First-principles data

Task: estimate the r2SCAN molecular dynamics result for the recoil ejection of OH from the surface of OH,H-passivated GaAs(110) (1 OH per outermost Ga, 1 H per outermost As) (T = 0 K, supercell area 1.35 nm², one trajectory following a 4.743 eV outward normal recoil of the whole OH species, with its O atom 0.49 Å deeper than the topmost atom and 1 O–Ga bond to the surface).
Answer: magnetisation integrated within the OH group's atomic spheres at t = 7.62 fs 0.00 Bohr magnetons, magnetisation integrated within the OH group's atomic spheres at t = 16.37 fs 0.00 Bohr magnetons, magnetisation integrated within the OH group's atomic spheres at t = 26.87 fs 0.00 Bohr magnetons, magnetisation integrated within the OH group's atomic spheres at t = 41.87 fs 0.55 Bohr magnetons, magnetisation integrated within the OH group's atomic spheres at t = 59.87 fs 0.62 Bohr magnetons and magnetisation integrated within the OH group's atomic spheres at t = 80.87 fs 0.67 Bohr magnetons

Task: estimate the DFT-r2SCAN result for MgZnO2 (Pmc21) with 6.25% of the Mg sites occupied by Nb (1.3×10²¹ cm⁻³) (non-SOC calculation, ordered alloy host at its undoped r2SCAN lattice constants, periodic neutral impurity array) (remark: not checked against measurements).
Answer: mean energy of the second-lowest majority-spin Nb d level in the conduction band above the valence band edge 5.18 eV, second-lowest majority-spin Nb d conduction-band level bottom above the VBM 4.94 eV, upper edge of the second-lowest majority-spin Nb d resonance in the conduction band relative to the VBM 5.85 eV, occupation of the second-lowest resonant Nb d level in the conduction band, spin-majority channel 0.0 % and second-lowest majority-spin Nb d conduction-band level weight on Nb 57 %

Task: estimate the PBEsol ΔSCF on r2SCAN+rVV10 geometries result for a C atom (in CH3O; bonded to 3 H and O) of reacted MeOH (split into CH3O (on C) and H (on C)) on diamond(100)-2×1, clean, symmetric-dimer model (coverage = 0.99/nm2) (remark: not checked against measurements; other products may be lower).
Answer: binding-energy shift of the C 1s XPS peak relative to C attached to 3 H and one O in gaseous methyl alcohol -0.85 eV

Task: estimate the PBEsol on rescaled r2SCAN geometries (VASP) result for Al-site C at the (111) ISF in cubic aluminium nitride in F-43m (in the q = +1 charge state) (remark: not checked against measurements; uncertain by about 0.02 eV from the potential step across the fault).
Answer: dopant segregation energy at the site closest to the fault plane, taken from the side of the polar fault with the lower dopant energy, negative values meaning segregation is favored 0.153 eV and minimum segregation energy over sites near the planar fault, for the side of the polar fault on which the defect has the lower energy, negative if bound to the fault 0.015 eV

Task: estimate the r2SCAN+rVV10//rev-vdW-DF2 result for the reaction Mo(CH2CHCH2)Cp(CO)2* → Mo(CH2CHCH2)(CO)2* + (Cp)* on Mo(321) precovered with 10.8 NH per nm² (1.67 nm² cell) (remark: the same calculation in rev-vdW-DF2 missed its lab check on clean surfaces' barriers; an adsorbed state may be short-lived; it may split as it lands; the path may rise further; only an estimate, as no saddle converged).
Answer: forward activation barrier from the adsorbed reactant 1.91 eV

Q: What does HSE06 on r2SCAN geometries give for cubic gallium(III) antimonide in F-43m (relaxed [111] tensile loading at a fixed hydrostatic pressure of −2 GPa, stress and strain measured from equilibrium at that pressure) (remark: on a coarse k-mesh that may miss the band edges)?
A: The Eg at the highest stress reached with r2SCAN is 0.00 eV.

Task: estimate the DFT-HSE06 result for the point defect W(Si) in diamond cubic elemental silicon (-1 charge state with 1 unpaired e⁻) (remark: from a small supercell, whose images affect the defect strongly; the force constants are rough).
Answer: stretching force constant between tungsten and each of its 4 nearest silicon atoms 11.6 eV/Å²

Q: What does HSE06 ΔSCF on r2SCAN+rVV10 geometries give for a surface N atom (bonded to 3 Si, and to Ta of the adsorbate; level with the adsorbate-free surface's top heavy atom) beside intact adsorbed Ta(NtBu)(NEt2)3 on bare β-Si3N4(0001) (coverage 0.67 per nm²) (remark: its lab check passed, but had no case like this; the surface is metastable, as it has a lower form)?
A: The N 1s BE (vs. E_vac of the adsorbate-free surface, one-point calibration to experiment) is 403.45 eV and the N 1s chemical shift referenced to the substrate's own N 1s line is 0.79 eV.